Calculated properties

compound  functional  Hirshfeld charge on the Rh in the product [e]  Hirshfeld charge on the Ge in the product [e]
homogeneous gas reaction RhH(CO)4 + GeH2 → Rh(GeH3)(CO)4 (bond insertion)  ωB97X-D3(BJ)  0.15  0.12